DFT results

Formula  Symmetry  System  Theory  Magnetization M [μB/atom]
orthorhombic Cr2AsBr2I  Pmm2, No. 25  using the Cr2PBr2I cell parameters  rev-vdW-DF2  1.00